Calculated properties

| compound | space group | theory | remark | formation energy from the elements [eV atom⁻¹] |
|---|---|---|---|---|
| monoclinic Bi3Sb3Se2STe6 | Cm | r2SCAN+D4 | doubtful: it includes the strain energy of another functional's geometry | -0.26 |